Calculated properties

* tetragonal Li8Ag in #139: HSE06 calculated bandgap energy 0.00 eV
* trigonal RbZnCoH6 in #149: SevenNet-0+D3(BJ) (machine-learned potential) (remark: doubtful: it relaxed to a cell whose proportions differ from the given one's by over 8%) volume per atom 10.4 A^3/atom
* tetragonal FeRhAl2 in #123: RPA@PBEsol (remark: doubtful: it includes the strain energy of another functional's geometry) E_f -0.69 eV/atom
* CsSnH in P21/m: r2SCAN orientationally averaged effective hole mass (harmonic average) 1.397 mₑ, arithmetic mean of the Voigt and Reuss shear moduli 5.33 GPa, Young's modulus E in the Hill approximation 13.98 GPa, Poisson's ratio (Voigt–Reuss–Hill average) 0.312, v_L (polycrystal) 2.182 km s⁻¹
* tetragonal Rh5TlAl4 in #123, +3.6% [100]/[001] shear strain: MGGAC density of electronic states g(E) within roughly 0.2 eV on either side of the Fermi level 0.252 states/eV per atom
* HfSn4S8Se2 in C2/m: rev-vdW-DF2 electron effective mass 0.93 mₑ
* orthorhombic HRhS2 in #31: HSE06+D3 calculated bandgap energy 1.45 eV
* rhombohedral AlInS2 in #160: PBEsol (remark: without LO-TO splitting) highest optical phonon frequency at Γ 397 cm⁻¹
* trigonal Fe2Pt7 in #162, +0.5% uniaxial strain parallel to [0001]: PBEsol lattice parameter a 4.738 Å, unit cell dimension c 6.691 Å, density ρ 18.86 g/cc, mean NN distance 2.671 Å, minimum first-shell distance around Fe 2.668 Å, maximum first-shell Fe–neighbour separation r_max 2.735 Å
* monoclinic LaY3Ge2Mo2O16 in #5, +3% isotropic strain within the (010) plane: r2SCAN elastic strain energy 18.59 meV per atom, mean in-plane normal stress in the tension-positive convention 7.867 GPa
* orthorhombic Hf4InAl in #65, same cell size and shape as Hf4InSn: HSE06 density of electronic states g(E) within roughly 0.2 eV on either side of the Fermi level 0.440 states/eV per atom
* tetragonal TaW2Mo3 in #139: PBEsol lowest optical phonon frequency at Γ (imaginary shown as negative) 94.67 cm⁻¹
* monoclinic Al3GaS4Te2 in #8: r2SCAN E_f -0.86 eV/atom
* MgPd3Cu2 in P-3m1, +4.5% biaxial strain in the (10-10) plane: AM05 calculated bandgap energy 0.00 eV
* MgPt4Zn3 in I4/mmm, -1.2% biaxial strain in the (100) plane: r2SCAN volume per atom 14.3 A^3/atom
* monoclinic BaAs2O6 in #15, -1.5% uniaxial strain parallel to [001]: PBEsol orientationally averaged effective hole mass (harmonic average) 1.750 mₑ, elastic strain energy 1.378 meV per atom, σ_uniaxial (tensile > 0) -1.941 GPa
* monoclinic ZrTiTe4 in #10, -2% uniaxial strain parallel to [001]: LDA (remark: doubtful) density of electronic states g(E) within roughly 0.2 eV on either side of the Fermi level 0.382 states/eV per atom
* orthorhombic Ba2HgS3 in #62: HSE06 electron effective mass 0.31 mₑ
* Ti4S5Se2Te in P3m1, on the lattice of Mo4S5Se2Te: TASK density of electronic states g(E) within roughly 0.4 eV on either side of the Fermi level 0.393 states/eV per atom, spin polarisation near the Fermi level 28.27 %, largest single-site spin moment (m_max) 0.710 Bohr magnetons
* CdSn3O4 in I4mm: rVV10 volume per atom 18.0 A^3/atom
* tetragonal PdNi2Sn in #123: PBEsol density ρ 10.47 g/cc, mean NN distance 2.663 Å, lattice parameter a 3.835 Å, unit cell dimension c 3.695 Å, average nearest-neighbor distance at the 12-coordinate Pd site 2.679 Å
* rhombohedral KLiHgAs in #160: MACE-MPA-0 (machine-learned potential) (remark: without LO-TO splitting) highest optical phonon frequency at Γ 300 cm⁻¹
* monoclinic C10H10At2N2Pd in #12: LDA (VWN) calculated minimum direct band gap 1.475 eV
* orthorhombic Tl2FeFCl3 in #71: PBEsol+DMFT (remark: not the ground state) largest long-lived d-shell local moment in the paramagnetic state 3.887 Bohr magnetons, largest equal-time local magnetic moment of any d shell 3.902 Bohr magnetons